Computed values

MoH2Cp2 adsorbed on Mo(321) precovered with 10.8 NH per nm², 1.67 nm² of surface per periodic cell | rev-vdW-DF2 (remark: this method missed its lab check on clean surfaces; a pose with a barely broken bond is lower; an adsorbed state may be short-lived) | Ead (negative = bound) -0.51 eV
HBr/H-diamond(111) adsorption system (one H per top C atom), molecularly adsorbed at 1.14 per nm² | RPBE-D3//r²SCAN+rVV10 (remark: not checked against measurements) | energy of adsorption, negative when adsorption is favorable -0.17 eV
H2 on Rh(211) in the presence of preadsorbed acac (2.2 ligands/nm²), 1.78 nm² cell, acac: acetylacetonate | rev-vdW-DF2 (remark: this method missed its lab check on clean surfaces; it may split as it lands) | Ead (negative = bound) -0.21 eV
Si2Cl6 adsorbed on Ni/Si-terminated NiSi(111) precovered with 6.9 CO per nm², 1.16 nm² cell | optB88-vdW//rev-vdW-DF2 (remark: the same calculation in rev-vdW-DF2 missed its lab check on clean surfaces; the surface itself rearranges) | Ead (negative = bound) -0.81 eV | ΔΔE_ads vs. clean surface (positive = weaker binding) -0.10 eV
ZrCp(NMe2)3 adsorbed on bare hexagonal La2O3(0001), molecularly adsorbed at 0.83 per nm² | ωB97M-V//r²SCAN+rVV10 (remark: not checked against measurements) | energy of adsorption, negative when adsorption is favorable -2.45 eV
AlF3* on Al-terminated Ni2Al3(10-11) | r²SCAN+rVV10//rev-vdW-DF2 (remark: the same calculation in rev-vdW-DF2 missed its lab check) | Ead (negative = bound) -2.83 eV | E_f [reference phases: Al(s), HF(g), H2(g)] -6.62 eV
SiMe2(NMe2)2 adsorbed on bare Pd(111), coverage 0.95 per nm², intact | r²SCAN+rVV10 (remark: this method missed its lab check) | energy of adsorption, negative when adsorption is favorable -1.96 eV
(CH3)2NNH2(ads) on Ir(111) with an initial EtCp coverage of 1.9 per nm², 1.61 nm² of surface per periodic cell | rev-vdW-DF2 (remark: this method missed its lab check on clean surfaces) | Ead (negative = bound) -1.23 eV
CH4 on unpassivated ZrN(100), molecularly adsorbed at 0.73 per nm² | rev-vdW-DF2 (remark: the same calculation in r2SCAN+rVV10 missed its lab check; the program warned about an electronic state) | energy of adsorption, negative when adsorption is favorable -0.22 eV
octafluorocyclobutane adsorbed on GaN(0001), with OH on three in four of the top Ga atoms and H2O on the rest, molecularly adsorbed at 0.95 per nm² | HSE06-D3//r²SCAN+rVV10 (remark: not checked against measurements; the slab has an unscreened polarization field; the surface is metastable, as it has a lower form) | energy of adsorption, negative when adsorption is favorable -0.26 eV
Si-terminated NiSi2(111) with 8.7 Cl per nm² preadsorbed plus a further adsorbed Cl atom, 1.15 nm² of surface per periodic cell | r²SCAN+rVV10//rev-vdW-DF2 (remark: the same calculation in rev-vdW-DF2 missed its lab check on clean surfaces; the surface itself rearranges; the layer rearranges into a higher form than its reference, and a lower one may exist) | Ead (negative = bound) -2.25 eV | ΔΔE_ads vs. clean surface (positive = weaker binding) 1.42 eV
Ti(CH3)Cl3 adsorbed on the Al-terminated Al3Ti(110) surface pre-covered by 17.1 H nm⁻², 1.4 nm² of surface per periodic cell | rev-vdW-DF2 (remark: this method missed its lab check on clean surfaces; the search may have missed a lower arrangement of the layer) | Ead (negative = bound) -1.00 eV
HCl adsorbed on the Si-terminated TaSi2(10-12) surface pre-covered by 9.2 Cl nm⁻², 1.53 nm² of surface per periodic cell | rev-vdW-DF2 (remark: this method missed its lab check on clean surfaces; the surface itself rearranges; the layer has a lower arrangement that the search missed; may include a further rebuilding of the surface; the layer is metastable) | Ead (negative = bound) -0.21 eV | ΔΔE_ads vs. clean surface (positive = weaker binding) 0.03 eV
HCl adsorbed on Al/Ru-terminated RuAl(110) | r²SCAN+rVV10//rev-vdW-DF2 (remark: the same calculation in rev-vdW-DF2 missed its lab check; the slab's lower magnetic state isn't used) | Ead (negative = bound) -0.50 eV
octafluorocyclobutane adsorbed on bare β-Si3N4(0001), coverage 0.67 per nm², intact | HSE06-D3//r²SCAN+rVV10 (remark: not checked against measurements; the surface is metastable, as it has a lower form; at best metastable, as a reacted form is lower in r2SCAN+rVV10) | energy of adsorption, negative when adsorption is favorable -0.51 eV
benzotriazole adsorbed on bare monoclinic HfO2(-111), molecularly adsorbed at 0.76 per nm² | RPBE-D3//r²SCAN+rVV10 (remark: at best metastable, as a reacted form is lower in r2SCAN+rVV10) | energy of adsorption, negative when adsorption is favorable -1.34 eV